DFT results

Q: What does r2SCAN+rVV10 give for H in an interstitial position (H(i)) in BeCdTe2 [#122]?
A: The H binding energy (one added atom) is -1.78 eV, the ΔV_rel(H_i) is 14.3 Å³ and the H-induced change in net cell magnetic moment (one atom added) is 1 μ_B.

Q: What does r2SCAN meta-GGA give for H in an interstitial position (H(i)) in IrOs16Ru15Si32 [#229]?
A: The H binding energy (one added atom) is -1.97 eV, the ΔV_rel(H_i) is 4.8 Å³ and the H-induced change in net cell magnetic moment (one atom added) is 0.00 μ_B.

Q: What does r2SCAN meta-GGA give for H in an interstitial position (H(i)) in Mo4TiHf12Sc7N24 [#1]?
A: The H binding energy (one added atom) is -1.66 eV, the ΔV_rel(H_i) is 4.0 Å³ and the H-induced change in net cell magnetic moment (one atom added) is 0.00 μ_B.

Task: estimate the r2SCAN meta-GGA result for H in an interstitial position (H(i)) in InLiTe2 [#33].
Answer: H binding energy (one added atom) -1.68 eV, ΔV_rel(H_i) 14.1 Å³ and H-induced change in net cell magnetic moment (one atom added) 1 μ_B

Task: estimate the r2SCAN meta-GGA result for H in an interstitial position (H(i)) in Al7Cu16LaCa5 [#8].
Answer: H binding energy (one added atom) 0.41 eV, ΔV_rel(H_i) 1.7 Å³ and H-induced change in net cell magnetic moment (one atom added) 0.00 μ_B

Q: What does r2SCAN meta-GGA give for interstitial H in MgAl2GeO6 [R3]?
A: The H binding energy (one added atom) is -2.86 eV, the ΔV_rel(H_i) is 9.8 Å³ and the H-induced change in net cell magnetic moment (one atom added) is 1 μ_B.

Q: What does r2SCAN meta-GGA give for H in an interstitial position (H(i)) in MnP-type SnPd?
A: The H binding energy (one added atom) is -0.83 eV, the ΔV_rel(H_i) is 4.5 Å³ and the H-induced change in net cell magnetic moment (one atom added) is 0.00 μ_B.

Task: estimate the r2SCAN meta-GGA result for interstitial H in Ir3ZnGa2 [P-3m1].
Answer: H binding energy (one added atom) -0.99 eV, ΔV_rel(H_i) 4.2 Å³ and H-induced change in net cell magnetic moment (one atom added) 0.00 μ_B

Q: What does r2SCAN meta-GGA give for H in an interstitial position (H(i)) in LuLiTe2 [#164]?
A: The H binding energy (one added atom) is -1.56 eV, the ΔV_rel(H_i) is -5.3 Å³ and the H-induced change in net cell magnetic moment (one atom added) is 0.00 μ_B.

Q: What does r2SCAN meta-GGA give for interstitial H in LaPd [Cmcm]?
A: The H binding energy (one added atom) is 0.57 eV, the ΔV_rel(H_i) is 0.9 Å³ and the H-induced change in net cell magnetic moment (one atom added) is 0.00 μ_B.

Q: What does r2SCAN meta-GGA give for interstitial H in Sm3Y2Pt2Pb [P-42m] (remark: 4f moments left out)?
A: The H binding energy (one added atom) is 1.17 eV, the ΔV_rel(H_i) is 0.3 Å³ and the H-induced change in net cell magnetic moment (one atom added) is -0.31 μ_B.

Task: estimate the r2SCAN meta-GGA result for H in an interstitial position (H(i)) in Pt15Ba4K4 [#160] (remark: in a cell of 23 atoms).
Answer: H binding energy (one added atom) 0.50 eV and ΔV_rel(H_i) 2.6 Å³

Task: estimate the r2SCAN meta-GGA result for H in an interstitial position (H(i)) in Pd15La4Na [#166].
Answer: H binding energy (one added atom) 0.66 eV, ΔV_rel(H_i) 2.0 Å³ and H-induced change in net cell magnetic moment (one atom added) -0.87 μ_B

Task: estimate the r2SCAN meta-GGA result for H in an interstitial position (H(i)) in GaPdY [#62].
Answer: H binding energy (one added atom) 0.18 eV, ΔV_rel(H_i) 2.3 Å³ and H-induced change in net cell magnetic moment (one atom added) 0.00 μ_B

Q: What does r2SCAN meta-GGA give for interstitial H in TiNb2B6 [P6/mmm]?
A: The H binding energy (one added atom) is -2.22 eV, the ΔV_rel(H_i) is 2.5 Å³ and the H-induced change in net cell magnetic moment (one atom added) is 0.00 μ_B.

Task: estimate the r2SCAN meta-GGA result for H in an interstitial position (H(i)) in Nb3Y6C8 [#162].
Answer: H binding energy (one added atom) 1.41 eV, ΔV_rel(H_i) -1.3 Å³ and H-induced change in net cell magnetic moment (one atom added) -0.90 μ_B

Task: estimate the r2SCAN meta-GGA result for H in an interstitial position (H(i)) in Be2VC2 [#164].
Answer: H binding energy (one added atom) -1.54 eV, ΔV_rel(H_i) 3.9 Å³ and H-induced change in net cell magnetic moment (one atom added) 0.19 μ_B

Task: estimate the r2SCAN meta-GGA result for interstitial H in VReSi4 [Cmmm].
Answer: H binding energy (one added atom) -1.57 eV, ΔV_rel(H_i) 3.3 Å³ and H-induced change in net cell magnetic moment (one atom added) 0.00 μ_B

Q: What does r2SCAN meta-GGA give for H in an interstitial position (H(i)) in CdPt4Pd6Fe [#123]?
A: The H binding energy (one added atom) is 0.14 eV, the ΔV_rel(H_i) is 3.6 Å³, the H-induced change in net cell magnetic moment (one atom added) is -1.03 μ_B and the net moment loss −ΔM on addition of one H atom is 1.03 μ_B.

Q: What does r2SCAN meta-GGA give for H in an interstitial position (H(i)) in Ti3N4 [#12] (remark: may include the filling of a band)?
A: The H binding energy (one added atom) is 0.31 eV.

Task: estimate the r2SCAN+rVV10 result for interstitial H in Sc4SbAs3 [Pm-3m].
Answer: H binding energy (one added atom) -0.93 eV, ΔV_rel(H_i) 1.5 Å³ and H-induced change in net cell magnetic moment (one atom added) 0.00 μ_B

Task: estimate the r2SCAN meta-GGA result for H in an interstitial position (H(i)) in ReMo2GeSi5 [#107] (remark: in a cell of 36 atoms).
Answer: H binding energy (one added atom) -1.65 eV and ΔV_rel(H_i) 4.2 Å³

Task: estimate the r2SCAN meta-GGA result for interstitial H in Sc3Co [Pnma].
Answer: H binding energy (one added atom) 0.97 eV, ΔV_rel(H_i) -0.2 Å³ and H-induced change in net cell magnetic moment (one atom added) 0.00 μ_B

Q: What does r2SCAN meta-GGA give for H in an interstitial position (H(i)) in IrRu3Si4 [#146]?
A: The H binding energy (one added atom) is -0.95 eV, the ΔV_rel(H_i) is 3.4 Å³ and the H-induced change in net cell magnetic moment (one atom added) is 1.1 μ_B.

Q: What does DFT (PBEsol) give for H in an interstitial position (H(i)) in AlNiGe [#216]?
A: The H binding energy (one added atom) is -0.58 eV, the ΔV_rel(H_i) is 3.1 Å³ and the H-induced change in net cell magnetic moment (one atom added) is 0.00 μ_B.

Task: estimate the r2SCAN meta-GGA result for H in an interstitial position (H(i)) in Pd6Sr2Si [#166].
Answer: H binding energy (one added atom) 0.20 eV, ΔV_rel(H_i) 5.2 Å³ and H-induced change in net cell magnetic moment (one atom added) 0.00 μ_B

Q: What does DFT-LDA give for interstitial H in Co3Ni3GeP2 [P-62m]?
A: The H binding energy (one added atom) is 0.08 eV, the ΔV_rel(H_i) is 3.3 Å³ and the H-induced change in net cell magnetic moment (one atom added) is 0.00 μ_B.

Q: What does DFT-LDA give for H in an interstitial position (H(i)) in Ni6GeP2 [#190]?
A: The H binding energy (one added atom) is -0.84 eV, the ΔV_rel(H_i) is 3.6 Å³ and the H-induced change in net cell magnetic moment (one atom added) is 0.00 μ_B.

Task: estimate the r2SCAN meta-GGA result for interstitial H in Y2PtSb2 [R3m].
Answer: H binding energy (one added atom) -0.67 eV, ΔV_rel(H_i) 2.0 Å³ and H-induced change in net cell magnetic moment (one atom added) 0.00 μ_B

Q: What does r2SCAN+rVV10 give for H in an interstitial position (H(i)) in NbTe4 [#130]?
A: The H binding energy (one added atom) is -0.94 eV, the ΔV_rel(H_i) is 12.6 Å³ and the H-induced change in net cell magnetic moment (one atom added) is 0.00 μ_B.

Task: estimate the r2SCAN+U result for H in an interstitial position (H(i)) in Mn2SiO4 olivine.
Answer: H binding energy (one added atom) -1.96 eV, ΔV_rel(H_i) 1.5 Å³ and H-induced change in net cell magnetic moment (one atom added) 1 μ_B

Q: What does r2SCAN meta-GGA give for H in an interstitial position (H(i)) in SmBa2SbO6 [#225] (remark: 4f moments left out)?
A: The H binding energy (one added atom) is -2.10 eV, the ΔV_rel(H_i) is 12.3 Å³ and the H-induced change in net cell magnetic moment (one atom added) is 0.97 μ_B.